| Formula | Symmetry | Functional | Energy of mixing from HfO2 and ZrO2 in the P42/nmc structure [meV/atom] |
|---|---|---|---|
| ordered Hf0.5Zr0.5O2 | I4_1/a | M06-SX | 0.363 |